First-principles data

AgO2Sb (Pnma)
functional: DD-r2SCANH
theoretical band gap: 2.38 eV

FMgO2Sb (P21/m), +1% uniaxial deformation along [001]
functional: rVV10
energy relative to the unstrained cell: 0.321 meV/atom
uniaxial stress, positive in tension: 0.709 GPa